Simulation summary

CHC(O)CC(CH)O(ads) on Ir(100) was studied in rev-vdW-DF2, where its shortest bond from adsorbate C to surface Ir equals 2.07 Å, its C-H bond length within the adsorbate equals 1.10 Å, its longest C-C bond length within the adsorbate equals 1.52 Å and its C-O bond length within the adsorbate equals 1.22 Å.